amorphous SiO2 with free OH (rearranged, 4.1 HF adsorbed per nm²), lateral cell area of 1.45 nm² by RPBE//r2SCAN+rVV10 (remark: a rebuilt layer, which a real surface needn't reach; one patch of a glass that a learned potential made) → shift of the vacuum level from the unmodified surface, relative to the potential deep in the slab 0.15 eV
half-OH, half-H terminated Si(100)-(2×1) surface (one of each per dimer, every OH on the same side of the row) with Cl in place of 3.4 OH per nm², lateral cell area of 1.18 nm² by RPBE//r2SCAN+rVV10 (remark: r2SCAN+rVV10 missed its lab check on level shifts) → shift of the vacuum level from the unmodified surface, relative to the potential deep in the slab 0.94 eV
AlN(10-10) slab, initially bare, with Cl surface coverage of 6.5 atoms per square nanometre, lateral cell area of 0.93 nm² by HSE06//r2SCAN+rVV10 (remark: a rebuilt layer, which a real surface needn't reach) → shift of the vacuum level from the unmodified surface, relative to the potential deep in the slab 1.76 eV
alpha-Al2O3 (0001) bearing 15.3 bridging OH per nm², with 10.2 OH per nm² replaced by Cl, lateral cell area of 1.37 nm² by rev-vdW-DF2//r2SCAN+rVV10 (remark: a rebuilt layer, which a real surface needn't reach) → shift of the vacuum level from the unmodified surface, relative to the potential deep in the slab 2.99 eV